Simulation summary

- product complex formed when Ti(CH3CH(CH3)O)4 is protonolyzed by CH3OH in the gas phase to Ti(CH3CH(CH3)O)3(CH3O) and CH3CH(CH3)OH, singlet state: ωB97X-D3(BJ) Ti-O distance (bond that the reaction breaks) 2.36 Å, Ti-O Mayer bond order (bond that the reaction breaks) 0.29, H-O distance (bond that the reaction breaks) 2.06 Å, H-O Mayer bond order (bond that the reaction breaks) 0.00, Ti-O distance (bond that the reaction forms) 1.85 Å, Ti-O Mayer bond order (bond that the reaction forms) 0.88
- the intermediate in the aqueous cleavage of the Ti-O bond of Ti(OSiH3)2(OH)-OSiH3 (a cluster model of a silicate of Ti) by HCl, 3 further explicit waters, etchant at 1 mol/L, its parts already together, a path on which the metal first binds the new group; at this point: with the bond whole and a new group other than water on the metal: B3LYP-D4/C-PCM Ti-O distance (bond to the leaving group) 2.181 Å, Ti-Cl distance (new bond) 2.466 Å, angle between the new bond and the bond to the leaving group 82 degrees
- the gas-phase protolysis Ti(CH3O)3F + CH3OH → Ti(CH3O)4 + HF: ωB97X-D3(BJ) Ti-O distance (new bond in the first product) 1.80 Å, Ti-O Mayer bond order (new bond in the first product) 0.97, Hirshfeld charge on the Ti in the first product 0.67 e, H-F distance (new bond in the second product) 0.93 Å, H-F Mayer bond order (new bond in the second product) 0.97